amorphous In-Ga-Zn oxide (In:Ga:Zn = 2:2:1), O atom (neighbours Ga at 1.83 Å (which has 4 O), In at 2.24 Å (6 O), In at 2.24 Å (6 O)), defect-free, quenched sample 2 by r²SCAN ΔSCF (remark: not checked against measurements; a learned potential made the glass) → O 1s core-level binding energy shift relative to the O average in the defect-free film 0.01 eV
amorphous mixed oxide of indium, gallium and zinc in the atomic proportions 4:2:3, O atom (neighbours Ga at 1.80 Å (which has 4 O), Zn at 2.08 Å (4 O), In at 2.12 Å (5 O)), non-defective cell, melt-quench realization 6 by r²SCAN ΔSCF (remark: not checked against measurements; a learned potential made the glass) → O 1s core-level binding energy shift relative to the O average in the defect-free film 0.24 eV
clean NiAl(110) slab, O atom (bonded to C, and to Al of the surface; accepting an H bond from O) of intact adsorbed hexafluoroacetylacetone (enol), adsorbed at a surface density of 1.08 × 10¹⁴ per cm² by RPBE ΔSCF on r²SCAN+rVV10 geometries (remark: not checked against measurements) → core-level O 1s binding-energy shift (relative to O bonded to C in gaseous Hhfac, after adding the adsorbate-free surface's work function) -2.93 eV
amorphous InGaZnO4 of low density (4.75 g/cm³), O atom (neighbours Ga at 1.84 Å (which has 3 O), Zn at 1.84 Å (3 O), In at 2.07 Å (5 O); 2.57 Å from the defect) at an O vacancy holding one H (charge +1; as H on metal; the missing O was bonded to 1 Ga and 3 Zn; nearest metals Ga at 1.7 Å, Zn at 2.0 Å, Zn at 2.3 Å, Zn at 2.6 Å and Ga at 3.8 Å) by LAK ΔSCF on r²SCAN geometries (remark: not checked against measurements; a learned potential made the glass; without the cell's charged background, about 0.2 eV higher per unit of positive charge) → O 1s core-level binding energy shift relative to the O average in the defect-free film 0.23 eV
amorphous mixed oxide of indium, gallium and zinc in the atomic proportions 2:1:2, O atom (of a hydroxyl; neighbours Zn at 1.91 Å (which has 4 O), Zn at 2.03 Å (4 O), In at 2.28 Å (6 O); H at 1.017 Å; 1.02 Å from the defect) at interstitial H (charge -1; as a hydroxyl; nearest metals Zn at 2.4 Å, In at 2.5 Å, Zn at 2.7 Å, Zn at 2.7 Å and In at 2.9 Å) by HSE06 ΔSCF on r²SCAN geometries (remark: a learned potential made the glass; metals trap two of the electrons, and in HSE06 such forms are almost never as stable as charge +1; includes a lasting rearrangement of the glass; without the cell's charged background, about 0.2 eV higher per unit of positive charge) → O 1s core-level binding energy shift relative to the O average in the defect-free film 1.61 eV
o-Hf₀.₅Zr₀.₅O₂ layer with a TiN(111) electrode on each side, O atom (bonded to 2 Ti at 2.12 to 2.32 Å and 2 Zr at 2.13 to 2.17 Å; 2.9 Å from the defect's centre; 1.6 Å into the orthorhombic Hf0.5Zr0.5O2 from the electrode's outer plane that the polarization points towards) at Al on Ti's site (in the electrode's outer plane that the polarization points towards) in a stack by PBEsol ΔSCF on r²SCAN geometries (remark: atoms' shifts narrowly missed their lab check; one small model of the interface; includes a wider rearrangement of the stack; atoms move off their sites; the stack's own moments are left out) → XPS binding-energy shift of O 1s from the same atom's defect-free value -0.35 eV, O 1s ΔBE, initial-state part (with defect minus without, same atom) -0.44 eV, final-state term of ΔE_B(O 1s) relative to the same atom in the defect-free model 0.09 eV
a-InZnO (In:Zn = 1:3), O atom (neighbours Zn at 2.03 Å (which has 5 O), In at 2.04 Å (5 O), Zn at 2.05 Å (4 O), Zn at 2.11 Å (4 O); 2.87 Å from the defect) at interstitial H (charge -1; as H on metal; nearest metals Zn at 1.7 Å, Zn at 1.8 Å, In at 2.7 Å, Zn at 2.7 Å and Zn at 2.9 Å) by HSE06 ΔSCF on r²SCAN geometries (remark: not checked against measurements; a learned potential made the glass; usually not the lowest form at this charge; without the cell's charged background, about 0.2 eV higher per unit of positive charge) → O 1s core-level binding energy shift relative to the O average in the defect-free film 0.15 eV
Al₂O₃ film on a cation-terminated (001) In₀.₅Ga₀.₅As substrate, O atom (bonded to 3 Al at 1.79 to 1.81 Å; 2.5 Å from the defect's centre; 2.6 Å into the amorphous Al2O3 from the interface) at an O vacancy (charge +2; 3.3 Å into the amorphous Al2O3 from the interface) in a stack by r²SCAN ΔSCF on HSE06 geometries (remark: atoms' shifts narrowly missed their lab check; one small model of the interface; the alloy is an ordered stand-in) → O 1s chemical shift from the average binding energy in the bulk-like region of the amorphous Al₂O₃ in the absence of the defect 1.27 eV
clean (010) face of orthorhombic NiSi (Pnma, shortest axis b), O atom (in O3Ru; bonded to Ru, and to Si and Ni of the surface) of reacted RuO4 (split into O3Ru (on Ni and Si) and O (on Si)), adsorbed at a surface density of 0.89 × 10¹⁴ per cm² by RPBE ΔSCF on r²SCAN+rVV10 geometries (remark: not checked against measurements; the thin slab distorts; the surface is metastable, as it has a lower form; other products may be lower) → O 1s binding energy shift relative to O bonded to Ru in gas-phase RuO₄ (work function of the adsorbate-free surface added) -4.28 eV
bare Cu(100), O atom (bonded to H and C, and to Cu of the surface) of intact adsorbed EtOH, coverage 0.99 per nm² by r²SCAN ΔSCF on r²SCAN+rVV10 geometries (remark: not checked against measurements) → core-level O 1s binding-energy shift (relative to O bonded to H and C in gaseous EtOH, after adding the adsorbate-free surface's work function) -1.17 eV, initial-state part of the O 1s shift (relative to O bonded to H and C in gaseous EtOH, after adding the adsorbate-free surface's work function) 1.95 eV, final-state (screening) part of the O 1s shift (relative to O bonded to H and C in gaseous EtOH, after adding the adsorbate-free surface's work function) -3.12 eV
α-cristobalite SiO₂(101) slab with single (Q3) silanols at a coverage of 4.9 nm⁻², O atom (in C3H11HfO6Ti; bonded to Ti and Hf; accepting an H bond from O) of the adsorbed product of the step Hf-O-H* + Ti(OMe)4 → Hf-O-Ti(OMe)3* + MeOH (earlier: HfCl4 binds at O-H and loses Cl as HCl, then H2O replaces the grafted group's Cl with OH, releasing HCl (three times)), adsorbed at a surface density of 0.61 × 10¹⁴ per cm² by r²SCAN ΔSCF on r²SCAN+rVV10 geometries (remark: not checked against measurements; the product may have lower forms) → core-level O 1s binding-energy shift (relative to O bonded to C and Ti in gaseous Ti(OMe)4) -0.76 eV, initial-state part of the O 1s shift (relative to O bonded to C and Ti in gaseous Ti(OMe)4) 0.51 eV, final-state (screening) part of the O 1s shift (relative to O bonded to C and Ti in gaseous Ti(OMe)4) -1.27 eV
beta-Ga2O3 [C2/m], Te on O's site, charge 0, on the O site with 3 Ga at 1.84 to 1.94 Å, atom: O with 4 Ga at 1.90 to 2.13 Å, 2.9 Å from the defect by r²SCAN ΔSCF (remark: such values missed their lab check) → O 1s binding energy shift with respect to the corresponding site in the pristine bulk -0.47 eV, O 1s BE shift referenced to the mean over O sites in the pristine host -0.37 eV, O 1s initial-state CLS vs. the equivalent site in defect-free bulk -0.30 eV, final-state contribution to the O 1s core-level shift relative to the same site in the perfect crystal -0.17 eV
amorphous InGaZnO₄ with an amorphous SiO₂ overlayer (model #2), O atom (bonded to 2 Si at 1.67 to 1.72 Å and 1 In at 2.28 Å; 4.9 Å from the defect's centre; 1.8 Å into the amorphous SiO2 from the interface) at an O vacancy (charge +2; 0.4 Å into the amorphous SiO2 from the interface) in a stack by r²SCAN ΔSCF on HSE06 geometries (remark: atoms' shifts narrowly missed their lab check; one small model of the interface; includes a wider rearrangement of the stack; includes this model's interface dipole) → O 1s chemical shift from the average binding energy in the bulk-like region of the amorphous InGaZnO₄ in the absence of the defect 3.08 eV
clean Ge(100)-p(2×2) with buckled dimers, O atom (bonded to H and C; donating an H bond to O) of intact adsorbed acetylacetone (enol), adsorbed at a surface density of 0.78 × 10¹⁴ per cm² by PBEsol ΔSCF on r²SCAN+rVV10 geometries (remark: not checked against measurements) → core-level O 1s binding-energy shift (relative to O bonded to H and C in gaseous Hacac) -1.95 eV
Si(100)-(2×1), with one OH and one H on each dimer, and every OH on the same side of the row, O atom (in a molecule with no bond to the surface; bonded to H and C; accepting an H bond from O, donating an H bond to O) of intact adsorbed MeOH, coverage 0.85 per nm² by HSE06 ΔSCF on r²SCAN+rVV10 geometries (remark: not checked against measurements) → O 1s XPS chemical shift referenced to gaseous methanol (O bonded to H and C) -1.75 eV
amorphous Al₂O₃ on an amorphous SiO₂ substrate, O atom (bonded to 3 Al at 1.72 to 1.96 Å; 3.1 Å from the defect's centre; 5.2 Å into the amorphous Al2O3 from the interface) at an O vacancy (charge -2; 4.4 Å into the amorphous Al2O3 from the interface) in a stack by HSE06 ΔSCF (remark: atoms' shifts narrowly missed their lab check; one small model of the interface; includes a wider rearrangement of the stack) → XPS binding-energy shift of O 1s from the same atom's defect-free value 0.07 eV
HfO2 on In-terminated InP(001), O atom (bonded to 1 Hf at 1.98 Å and 2 In at 2.10 to 2.21 Å; 0.4 Å into the InP from the interface) in a stack by HSE06 ΔSCF (remark: atoms' shifts narrowly missed their lab check; one small model of the interface; includes this model's interface dipole) → O 1s XPS peak shift towards higher binding energy from the average position inside the amorphous HfO₂ -0.46 eV
CoSi₂(111) without adsorbates, its outer trilayer consisting of one Co plane between two Si planes, O atom (bonded to C; O-C 1.14 Å) of intact adsorbed CoCp(CO)2, adsorbed at a surface density of 0.91 × 10¹⁴ per cm² by r²SCAN ΔSCF on r²SCAN+rVV10 geometries (remark: not checked against measurements; partly dissociated, with a bond stretched by over 18%) → core-level O 1s binding-energy shift (relative to O bonded to C in gaseous CoCp(CO)2, after adding the adsorbate-free surface's work function) -0.73 eV, initial-state part of the O 1s shift (relative to O bonded to C in gaseous CoCp(CO)2, after adding the adsorbate-free surface's work function) 1.53 eV, final-state (screening) part of the O 1s shift (relative to O bonded to C in gaseous CoCp(CO)2, after adding the adsorbate-free surface's work function) -2.26 eV
amorphous In-Ga-Zn oxide (In:Ga:Zn = 1:3:2), O atom (neighbours Ga at 1.83 Å (which has 4 O), Ga at 1.84 Å (4 O), Zn at 2.08 Å (5 O); 2.86 Å from the defect) at an O vacancy holding one H (charge -1; as H on metal; the missing O was bonded to 1 In and 2 Ga; nearest metals Ga at 1.8 Å, Ga at 2.0 Å, Ga at 2.8 Å, In at 3.0 Å and Zn at 3.3 Å) by HSE06 ΔSCF on r²SCAN geometries (remark: not checked against measurements; a learned potential made the glass; metals trap two of the electrons, and in HSE06 such forms are almost never as stable as charge +1; includes a lasting rearrangement of the glass; without the cell's charged background, about 0.2 eV higher per unit of positive charge) → O 1s core-level binding energy shift relative to the O average in the defect-free film -0.49 eV
Ru(0001) slab with H adatoms in threefold fcc sites at full monolayer coverage, O atom (in C2H2F3O2; bonded to C, and to 3 Ru of the surface) of reacted CF3COOH (turned into C2H2F3O2 (with H from the slab, on Ru)), adsorbed at a surface density of 0.99 × 10¹⁴ per cm² by RPBE ΔSCF on r²SCAN+rVV10 geometries (remark: not checked against measurements; other products may be lower) → O 1s binding energy shift relative to O bonded to C in gas-phase CF₃COOH (work function of the adsorbate-free surface added) -3.12 eV
amorphous mixed oxide of indium, gallium and zinc in the atomic proportions 1:1:2, O atom (neighbours In at 2.13 Å (which has 5 O), In at 2.21 Å (5 O), In at 2.23 Å (6 O), In at 2.27 Å (6 O); 2.52 Å from the defect) at interstitial H (charge -1; as H on metal; nearest metals Zn at 1.5 Å, In at 2.0 Å, In at 3.3 Å, Zn at 3.6 Å and In at 3.7 Å) by HSE06 ΔSCF on r²SCAN geometries (remark: not checked against measurements; a learned potential made the glass; usually not the lowest form at this charge; includes a lasting rearrangement of the glass; without the cell's charged background, about 0.2 eV higher per unit of positive charge) → O 1s core-level binding energy shift relative to the O average in the defect-free film -0.77 eV
rutile SnO2 [P42/mnm], Sc on Sn's site, charge -1, atom: O with 2 Sn at 2.02 to 2.04 Å and 1 Sc at 2.10 Å, 2.1 Å from the defect by HSE06 ΔSCF on r²SCAN geometries (remark: such values missed their lab check) → ΔE_B(O 1s) relative to the perfect crystal -0.88 eV
a-InZnO (In:Zn = 1:1), O atom (of a hydroxyl; neighbours Zn at 2.04 Å (which has 4 O), Zn at 2.12 Å (4 O), Zn at 2.21 Å (5 O); H at 0.972 Å; 0.97 Å from the defect) at interstitial H (charge -1; as a hydroxyl; nearest metals Zn at 2.4 Å, Zn at 2.6 Å, Zn at 2.7 Å, Zn at 2.7 Å and Zn at 2.9 Å) by LAK ΔSCF on r²SCAN geometries (remark: a learned potential made the glass; it may ionize in a larger cell; metals trap two of the electrons, and in HSE06 such forms are almost never as stable as charge +1; includes a lasting rearrangement of the glass; without the cell's charged background, about 0.2 eV higher per unit of positive charge) → O 1s core-level binding energy shift relative to the O average in the defect-free film 1.93 eV
amorphous mixed oxide of indium, gallium and zinc in the atomic proportions 2:3:1, O atom (neighbours Ga at 1.84 Å (which has 3 O), Ga at 1.89 Å (4 O), Ga at 2.04 Å (6 O); 2.95 Å from the defect) at an O vacancy holding one H (charge +1; as H on metal; the missing O was bonded to 1 In and 2 Ga; nearest metals Ga at 1.7 Å, In at 2.0 Å, Ga at 2.8 Å, Ga at 2.9 Å and Ga at 3.3 Å) by r²SCAN ΔSCF (remark: not checked against measurements; a learned potential made the glass; without the cell's charged background, about 0.2 eV higher per unit of positive charge) → O 1s core-level binding energy shift relative to the O average in the defect-free film 0.06 eV
TiN(001)/a-ZrO₂/TiN(001) stack with 5.2 extra O atoms per nm², added O atom (bonded to 2 Ti at 1.99 to 2.00 Å and 2 Zr at 2.20 to 2.67 Å; 1.9 Å into the amorphous ZrO2 from the electrode's outer plane) at interstitial O (1.9 Å into the amorphous ZrO2 from the electrode's outer plane) in a stack by PBEsol ΔSCF on r²SCAN geometries (remark: atoms' shifts narrowly missed their lab check; one small model of the interface; includes a wider rearrangement of the stack; the shift's zero is unsure by a few tenths of an eV) → O 1s binding energy shift with respect to the average in defect-free amorphous ZrO₂ at 3–5.5 Å from the metal -0.33 eV, O 1s initial-state BE shift relative to the average for atoms between 3 and 5.5 Å from the metal in pristine amorphous ZrO₂ 0.19 eV, O 1s core-level shift due to final-state effects, taking as reference the mean line 3 to 5.5 Å from the metal in the defect-free amorphous ZrO₂ layer -0.52 eV
o-Hf₀.₅Zr₀.₅O₂(100)/a-SiO₂ heterostructure, O atom (bonded to 1 Si at 1.69 Å, 1 Zr at 2.20 Å and 1 Hf at 2.48 Å; 2.0 Å from the defect's centre; 0.1 Å into the amorphous SiO2 from the interface) at an O vacancy (charge +2; 1.8 Å into the orthorhombic Hf0.5Zr0.5O2 from the interface) in a stack by PBEsol ΔSCF on HSE06 geometries (remark: atoms' shifts narrowly missed their lab check; one small model of the interface; the alloy is an ordered stand-in) → XPS binding-energy shift of O 1s from the same atom's defect-free value 1.27 eV, O 1s ΔBE, initial-state part (with defect minus without, same atom) 1.51 eV, final-state term of ΔE_B(O 1s) relative to the same atom in the defect-free model -0.24 eV
amorphous mixed oxide of indium, gallium and zinc in the atomic proportions 3:1:1, O atom (neighbours Ga at 1.87 Å (which has 5 O), In at 2.18 Å (5 O), In at 2.25 Å (6 O), In at 2.30 Å (5 O)), non-defective cell, melt-quench realization 3 by LAK ΔSCF on r²SCAN geometries (remark: not checked against measurements; a learned potential made the glass) → O 1s core-level binding energy shift relative to the O average in the defect-free film 0.37 eV
bixbyite In₂O₃ [Ia-3], point defect Te_O, charge 0, atom: O with 4 In at 2.07 to 2.25 Å, 4.4 Å from the defect by r²SCAN ΔSCF (remark: such values missed their lab check) → ΔE_B(O 1s) relative to the perfect crystal 0.40 eV, O 1s initial-state CLS vs. defect-free bulk 0.35 eV, final-state relaxation contribution to the O 1s BE shift from the perfect-lattice value 0.05 eV
monoclinic HfO₂, point defect Rh_Hf, charge -3, atom: O with 2 Hf at 2.01 to 2.10 Å and 1 Rh at 2.10 Å, 2.1 Å from the defect by PBEsol ΔSCF on r²SCAN geometries (remark: such values missed their lab check) → O 1s binding energy shift with respect to the corresponding site in the pristine bulk -0.81 eV, O 1s BE shift referenced to the mean over O sites in the pristine host -1.04 eV
amorphous mixed oxide of indium, gallium and zinc in the atomic proportions 1:2:1, O atom (of those within 4 Å) whose 1s level changes most at an O vacancy (charge 0) by r²SCAN ΔSCF (remark: not checked against measurements; a learned potential made the glass; some sites include a lasting rearrangement of the glass) → average O 1s chemical shift from the mean oxygen binding energy in the defect-free film (16 sites) -0.22 eV, O 1s core-level binding energy shift relative to the O average in the defect-free film (minimum over 16 sites) -1.14 eV, O 1s binding energy minus its mean over O atoms in the defect-free film, highest of 16 sites 0.63 eV, 1σ of the O 1s CLS (N = 16 sites) 0.60 eV, O 1s core-level shift (CLS) from the mean O 1s binding energy of the defect-free film, averaged over the 4 sites with 2 Ga and 1 Zn nearest neighbours 0.12 eV, O 1s BE shift vs. the defect-free film's O mean (average of the 4 sites with 1 In, 1 Ga, and 1 Zn nearest neighbors) -0.80 eV
HfO2/SiO2 on Si(001), O atom (bonded to 1 Si at 1.61 Å and 1 Hf at 2.01 Å with an angle of 141°; 0.1 Å into the amorphous SiO2 from the SiO2/HfO2 interface nearest the channel's lower face) in a stack by r²SCAN ΔSCF on HSE06 geometries (remark: atoms' shifts narrowly missed their lab check; one small model of the interface) → O 1s core-level shift (CLS) from the average BE inside the amorphous SiO₂ covering the channel's upper face -1.36 eV
amorphous mixed oxide of indium, gallium and zinc in the atomic proportions 3:2:1, O atom (of a hydroxyl; neighbours In at 2.15 Å (which has 6 O), In at 2.19 Å (5 O), Zn at 2.42 Å (5 O); H at 0.985 Å; 0.98 Å from the defect) at interstitial H (charge +1; as a hydroxyl; nearest metals In at 2.4 Å, In at 2.6 Å, Ga at 2.6 Å, Ga at 2.6 Å and Zn at 2.7 Å) by HSE06 ΔSCF on r²SCAN geometries (remark: a learned potential made the glass; without the cell's charged background, about 0.2 eV higher per unit of positive charge) → O 1s core-level binding energy shift relative to the O average in the defect-free film 1.14 eV